r2SCAN gives Pt2ZrIn [P63/mmc] a DOS(EF) of 0.52 per eV per atom.
r2SCAN gives ZrFe10Si2 [Immm] a plasma frequency ωp of 3.37 eV, an RMS Fermi velocity of 3.19 ×10⁵ m/s, a product of resistivity and mean free path of 15.9 ×10⁻¹⁶ Ω m², an ωp,min of 3.09 eV, a largest principal value of ωp of 3.53 eV and a ρ0λ along the best axis of 14.5 ×10⁻¹⁶ Ω m².
r2SCAN gives LaIrGa2 [P21/m] a plasma frequency ωp of 3.34 eV, an RMS Fermi velocity of 3.85 ×10⁵ m/s, a product of resistivity and mean free path of 18.8 ×10⁻¹⁶ Ω m², an ωp,min of 2.95 eV, a largest principal value of ωp of 3.80 eV and a ρ0λ along the best axis of 15.6 ×10⁻¹⁶ Ω m².
HSE06 predicts that Ba2Sb2S5 [Ima2] has a calculated electronic band gap of 1.4 eV.
r2SCAN+rVV10 gives InGaSe3 [P61] a Pugh's ratio B/G of 1.85, a longitudinal speed of sound of 3.30 km/s, a transverse speed of sound of 1.85 km/s, a Debye-averaged speed of sound of 2.06 km/s, a Debye temperature of 205 K and a minimum phonon thermal conductivity of 0.44 W/(m K).
r2SCAN+U predicts that nickel stannate [R-3] has an in-plane electron effective mass m*ab of 0.28 m0 and an effective electron mass in the c direction of 0.29 m0.
r2SCAN+U predicts that Na2Co(CO3)(SO4) [P21] has a principal EFG component Vzz at the S site of -1.09 ×10²¹ V/m², an asymmetry parameter η of the S EFG tensor of 0.15, a S NQCC (absolute value) of 1.82 MHz and a S NQR frequency ν_NQR (highest line) of 0.915 MHz.
r2SCAN+rVV10 gives Os-189 Mossbauer data on La6NiOs2Br3 [C2/m] an Os IS (vs. 189Ir source) of -3.32 mm/s.
r2SCAN gives Cu3SeCl2 [Cc] a 3d-projected electron count per Cu site in the occupied bands of 9.7, a copper 3d band centre (filled states only, Fermi level at zero) of -1.73 eV, a 4p-projected electron count per Se site in the occupied bands of 4.9, a selenium 4p band centre (filled states only, Fermi level at zero) of -3.18 eV, a 3p-projected electron count per Cl site in the occupied bands of 5.6 and a chlorine 3p band centre (filled states only, Fermi level at zero) of -5.22 eV.
r2SCAN predicts that ErPd2Si2 [I4/mmm] has an imaginary part of the interband dielectric function at 3 eV of 7.5 and an imaginary part of the interband dielectric function at 5 eV of 7.4.
r2SCAN predicts that Sr2TiIrO6 [Fm-3m] has a real permittivity ε′ at 633 nm of 6.6 and an imaginary part of the relative permittivity at 633 nm of 0.09.
r2SCAN+U gives NaFe(SeO3)2 [Pnma] a dE_g/dP of 21.3 meV/GPa, a calculated volumetric deformation potential of the energy gap of -1.13 eV, a calculated logarithmic volume derivative of the minimum direct bandgap of -0.99 eV, a relative change in magnetic moment per unit volumetric strain, (dM/M)/(dV/V) of 0.01 and a modulus of hydrostatic compression of 53.0 GPa.
r2SCAN+rVV10 gives Ir-193 Mossbauer data on BaIrGa [P4/nmm] an Ir isomer shift relative to Ir metal of -0.04 mm/s.
HSE06 gives Rb2AgAuCl6 [I4/mmm] a calculated electronic band gap of 0.8 eV.
r2SCAN+U predicts that LiFe3O4 [P-1] has a formation energy relative to the convex hull of 27 meV atom⁻¹ and a ρ_calc of 5.21 g/cm³.
r2SCAN predicts that Ag7Se2S2 [Cm] has a DOS(EF) of 0.39 per eV per atom.
r2SCAN+U shifted to the HSE06 gap gives NaLi2MnO4 [Pmn21] a refractive index na at 589 nm of 1.93, a refractive index at 589 nm for light polarized along b of 1.93 and an index of refraction along c at a wavelength of 589 nm of 1.92.
r2SCAN predicts that Sc6SbSe2S3 [C2/m] has an imaginary part of the interband dielectric function at 3 eV of 5.5 and an imaginary part of the interband dielectric function at 5 eV of 6.3.
r2SCAN gives Ag5F6 [C2/m] an imaginary part of the interband dielectric function at 3 eV of 1.0 and an imaginary part of the interband dielectric function at 5 eV of 1.5.
r2SCAN+rVV10 gives Sr8AsN4 [C2/m] a B0 of 35 GPa.
r2SCAN+rVV10 gives C12H18MoS6 [P-1] a principal EFG component Vzz at the Mo site of -18.7 ×10²¹ V/m², an asymmetry parameter η of the Mo EFG tensor of 0.12, a Mo NQCC (absolute value) of 9.97 MHz and a Mo NQR frequency ν_NQR (highest line) of 2.98 MHz.
r2SCAN+U gives MgV5O12 [P1] a hole effective mass at 15° from [1−11] of 5.0 m0, a hole effective mass at 18° from the normal to the ac plane of 5.7 m0 and a hole effective mass at 18° from [10−1] of 14 m0.
r2SCAN predicts that Zr3InB [Pm-3m] (remark: metallic, and in good metals electrons carry most of the heat) has a Pugh's ratio B/G of 1.41, a longitudinal speed of sound of 5.95 km/s, a transverse speed of sound of 3.59 km/s, a Debye-averaged speed of sound of 3.97 km/s, a Debye temperature of 434 K and a minimum phonon thermal conductivity of 0.99 W/(m K).
r2SCAN+rVV10 gives SrGeSe3 [C2/m] a ΔEf of -1.1 eV/atom.